Calculated properties

N₂ adsorbed on Si(100)-(2×1) with one NH₂ and one H per dimer, all NH₂ on the same side of the row, intact molecule, surface coverage 0.85 nm^-2 by HSE06-D3//r2SCAN+rVV10 (remark: not checked against measurements) -> adsorption energy (negative if bound) -0.13 eV
atomic Cl adsorbed on TiN(111), with a full layer of O in the places of the next N, and H on one O in three, coverage 1.08 per nm² by rev-vdW-DF2 (remark: not checked against measurements; an idealized termination; a bond of the surface opens) -> adsorption energy (negative if bound) -2.69 eV, adsorption energy with respect to 1/2 Cl₂(g) -1.27 eV
EtSH adsorbed on bare hexagonal La2O3(0001), intact molecule, surface coverage 0.83 nm^-2 by HSE06-D3//r2SCAN+rVV10 (remark: not checked against measurements; at best metastable, as a reacted form is lower in r2SCAN+rVV10) -> adsorption energy (negative if bound) -0.76 eV
SiCl₄ on GaN(0001) terminated by a 3:1 mix of NH₂ and NH₃ on the top Ga atoms, intact molecule, surface coverage 0.95 nm^-2 by HSE06-D3//r2SCAN+rVV10 (remark: not checked against measurements; the slab has an unscreened polarization field; at best metastable, as a reacted form is lower in r2SCAN+rVV10) -> adsorption energy (negative if bound) -0.47 eV
MoO₂Cl₂ on AlN(0001) terminated by a 3:1 mix of NH₂ and NH₃ on the top Al atoms, intact molecule, surface coverage 1.00 nm^-2 by RPBE-D3//r2SCAN+rVV10 (remark: not checked against measurements; the slab has an unscreened polarization field) -> adsorption energy (negative if bound) -0.56 eV
MoCl4 adsorbed on Si-terminated hexagonal MoSi2(10-11) by optB88-vdW//rev-vdW-DF2 (remark: the same calculation in rev-vdW-DF2 missed its lab check; the surface itself rearranges; some starts fell apart, so it may be short-lived) -> adsorption energy E_ads (negative = bound) -2.44 eV, reaction energy of formation from solid molybdenum, gaseous HCl and gaseous H₂ -3.24 eV
adsorbed CHICO on Ru(0001) by rev-vdW-DF2 (remark: this method missed its lab check; some starts fell apart, so it may be short-lived) -> adsorption energy E_ads (negative = bound) -3.32 eV, formation energy referenced to gas-phase H₂O, CH₄, HI and H₂ 1.29 eV
H₂Se on fluorinated alpha-Al₂O₃(0001) with 15.3 bridge-bonded F per nm², intact molecule, surface coverage 0.73 nm^-2 by rev-vdW-DF2//r2SCAN+rVV10 (remark: not checked against measurements) -> adsorption energy (negative if bound) -0.13 eV